DFT results

rhombohedral TiHfMg2 (R3m) by r2SCAN => interband ε_2 at 0.5 eV 35, interband ε_2 at 0.75 eV 65, interband ε_2 at 1 eV 51, interband ε_2 at 1.25 eV 61, interband ε_2 at 1.5 eV 49, interband ε_2 at 2 eV 32
hexagonal Cu2Rh3Ba (P6/mmm) by r2SCAN => interband ε_2 at 0.5 eV 83, interband ε_2 at 0.75 eV 79, interband ε_2 at 1 eV 35, interband ε_2 at 1.25 eV 29, interband ε_2 at 1.5 eV 37, interband ε_2 at 2 eV 21